Computed values

GaAl2NP2 (P3m1), -1% biaxial strain in the (0001) plane by DFT-PBEsol -> volume 16.6 Å³/atom
full-Heusler AlFeCo₂, -2% biaxial strain in the (001) plane by HISS -> volume 11.4 Å³/atom
Al₂CTe (I4̄2d) by DFT (r2SCAN) -> volume 18.6 Å³/atom
Ti2GeN (R-3m) by DFT (r2SCAN) -> volume 13.0 Å³/atom